Computed values

Compound; Method; Result
bcc vanadium(111) with a trigonal platinum diselenide (0001) overlayer; r2SCAN+rVV10; "work of separation 2.52 J/m2; shortest interfacial contact distance 2.38 Å; Φ(PtSe2) − Φ(V) 1.04 eV"
I4/mcm Cr5B3(101) on C2/c Cu6Sn5(001); r2SCAN+rVV10; "work of separation 3.17 J/m2; shortest interfacial contact distance 2.03 Å; Φ(Cr5B3) − Φ(Cu6Sn5) 0.521 eV"